Compound	Symmetry	Case	Theory	Result
iron nickel boride (FeNiB₂)	Pmn2₁	-	PBE	near-Fermi-level density of states (DOS, window half-width ≈ 0.4 eV) 0.479 states/eV per atom
titanium molybdenum tantalum sulfide (TiMo₂TaS₈)	Pmm2	neutral S vacancy (V_S) (next to 2 Mo and 1 Ti), 24-atom supercell	rev-vdW-DF2	near-Fermi-level density of states (DOS, window half-width ≈ 0.4 eV) 0.442 states/eV per atom
LaB12	Fm-3m	N substituting for B, 8.33% N	r2SCAN	near-Fermi-level density of states (DOS, window half-width ≈ 0.4 eV) 0.098 states/eV per atom
Ti3Al5	Pmmm	neutral Al vacancy (site 2 of 4), 32-atom cell	PBE	near-Fermi-level density of states (DOS, window half-width ≈ 0.4 eV) 0.637 states/eV per atom
CaFe₂PAs	I4mm	neutral As antisite on the P site (As_P), 25-atom supercell	PBEsol	near-Fermi-level density of states (DOS, window half-width ≈ 0.4 eV) 0.561 states/eV per atom
WTaS₃Se	P3m1	neutral S vacancy (V_S) (site 2 of 6), 36-atom supercell	rVV10	near-Fermi-level density of states (DOS, window half-width ≈ 0.4 eV) 0.414 states/eV per atom
RuPtCu2Al4	Cmm2	Fe substituting for Al (site 1 of 3), 25% Fe	PBE	near-Fermi-level density of states (DOS, window half-width ≈ 0.4 eV) 0.478 states/eV per atom; electron spin polarization in an energy window around EF -12.49 %; net spin magnetic moment per cell 3.416 μB; maximum local spin moment 2.762 μB
TiWTaC3	Imm2	neutral W vacancy, 30-atom cell	PBEsol	near-Fermi-level density of states (DOS, window half-width ≈ 0.4 eV) 0.284 states/eV per atom